Computed values

Crystal & Symmetry & Case & Method & Remark & Result \\
\hline
sinoite (Si₂ON₂) & - & Ga substituting for Si (GaSi) & DD-RSH-CAM & - & distance from the Ga atom to its nearest neighbour, O (charge +1) 1.74 Å; displacement of the Ga atom from the lattice site (charge +1) 0.17 Å; distance from the Ga atom to its nearest neighbour, O (charge 0) 1.76 Å; displacement of the Ga atom from the lattice site (charge 0) 0.18 Å; distance from the Ga atom to its nearest neighbour, O (charge -1) 1.79 Å; displacement of the Ga atom from the lattice site (charge -1) 0.06 Å \\
H atom transfer from adsorbed CHNH₂ to the Si-terminated NbSi₂(10-12) surface, leaving CNH₂* & - & - & RPBE//rev-vdW-DF2 & the surface itself rearranges & activation barrier from the adsorbed reactant 0.75 eV \\
Si(100)-(2×1), with one H on each dimer atom & - & gain peak (mostly the rock of CH3 bonded to N; the higher in wavenumber of 2 such) in the infrared difference spectrum (after less before, reacting groups only, field normal to the surface, 20 cm-1 line width) of the step Si-H* + HfCp(NMe2)3 → Si-Hf(C5H5)(NMe2)2* + HNMe2, 1.2 nm² cell & r2SCAN+rVV10 & the product may have lower forms & harmonic wavenumber 1278 cm-1 \\
amorphous SiBCN (hydrogen content 8 at.%, cell composition Si₂₈B₂₄N₅₄C₈H₁₀) & - & reaction B-N + NH3 → B-NH2 + H-N of one molecule with one B-N bond, one typical site, d(B–N) = 1.45 Å, attacked B bound to 2 N + 1 C, leaving N to 1 B + 2 Si, ∠(attacked–leaving–neighbor) = 104°, 116° & rev-vdW-DF2 on r2SCAN+rVV10 geometries & barely checked against measurements; the glass is a bond-switching model; other bonds change too; this glass's gap and easiest reactions may be those of defects; probably about 0.2 eV too low, to judge by coupled cluster on molecules; includes the molecule's move from another atom, where it may react more easily; the attacked bond doesn't fully break & activation barrier (from the molecule's lowest state beside the bond) 3.37 eV \\
Y₃SnC & Pm-3m & crystal structure from r2SCAN & HSE06 + Boltzmann transport with a constant mean free path & not checked against measurements & transverse orbital magnetoresistance Δρ/ρ (averaged over three axes, with field times mean free path at 100 T nm) 0.50 %; transverse orbital magnetoresistance Δρ/ρ (averaged over three axes, with field times mean free path at 1000 T nm) 16 %; longitudinal orbital magnetoresistance Δρ/ρ (averaged over three axes, with field times mean free path at 100 T nm) 0.086 %; longitudinal orbital magnetoresistance Δρ/ρ (averaged over three axes, with field times mean free path at 1000 T nm) 1.8 % \\
CsCl-type SrCd & - & crystal structure from r2SCAN & LAK & - & product ρλ of resistivity and mean free path (constant mean free path) 13.6 ×10⁻¹⁶ Ω m² \\
gaseous SiCl2(NHtBu) & - & name: (tert-butylamido)dichlorosilicon & ωB97M-V without VV10//ωB97X-D3(BJ) & - & dipole moment 3.10 D \\
α-quartz SiO2(0001) with 9.7 geminal silanols per nm² & - & ordered monolayer of the silanetriol C6H7F9O3Si (O-H* + R-Si(OH)3 → O-Si(OH)2R* + H2O, R = 1H,1H,2H,2H-perfluorohexyl), 2.44 molecules per nm², 1 per cell & r2SCAN+rVV10 on rev-vdW-DF2 geometries & not checked against measurements; the silanes aren't cross-linked & reaction energy per molecule (from the uncoated surface and the gas, negative if favourable) -1.00 eV \\
Cu/TiN/Cu trilayer of fcc Cu(111) and rock-salt TiN(001), the TiN being 2 atomic planes thick & - & layers given from bottom to top, coincidence supercell of 5:3:5 surface cells, strain ≤ 2.3%, close-packed directions rotated by 14° then 14° from one crystal to the next, both leads in the same orientation & LAK + Landauer transport & the same calculation in r2SCAN missed its lab check on sharp joins of pure metals; an idealized interface & specific resistance 1.28 fΩ m²; mean electron reflection probability 58.9 %; Landauer conductance per area 0.4591 ×10¹⁵ S/m² \\
a-HfO₂ with a surface OH coverage of 6.7 per nm² & - & reaction O-H* + Hf(OtBu)4 → O-Hf(OtBu)3* + tBuOH (Hf(OtBu)4 = tetrakis(tert-butoxo)hafnium) at a full inhibitor layer of trimethoxy(propyl)silane (bound by Si(nPr)(OMe)3 + H* → SiC5H13O2* + CH4O; 2.5 per nm²), 1.19 nm² periodic slab, gas held at 10 Pa & transition-state theory on rev-vdW-DF2//r2SCAN+rVV10 & not checked against measurements; crowded by its periodic images; from a constrained structure, not a true saddle; one patch of a glass that a learned potential made; the final products' energy is unknown; with estimated vibrations & log10 of the net rate per site in s⁻¹, ignoring competing reactions (150 °C) -55.9; log10 of the net rate per site in s⁻¹, ignoring competing reactions (250 °C) -46.8; log10 of the net rate per site in s⁻¹, ignoring competing reactions (350 °C) -40.6 \\
a-InZnO (In:Zn = 5:1) & - & O atom (bonded to 3 In and 1 Zn at 2.08 to 2.35 Å), quenched sample no. 2, free of defects & r2SCAN with semicore states & such values missed their lab check; a learned potential made the glass; the sign means little, as η is near 1 & quadrupole coupling C_Q of ¹⁷O 2.25 MHz \\
bare, unpassivated (001) surface of the C54 polymorph of TiSi₂ & - & surface Ti atom (bonded to 7 Si, and to O of the adsorbate; level with the adsorbate-free surface's top heavy atom) beside reacted O3 (split into 3 × O (on Si and Ti)), at a coverage of 0.64/nm² & RPBE ΔSCF on r2SCAN+rVV10 geometries & its lab check passed, but had no case like this; the thin slab distorts; the surface is metastable, as it has a lower form; other products may be lower & core-level Ti 2p3/2 binding-energy shift (relative to the substrate's own line) 0.84 eV \\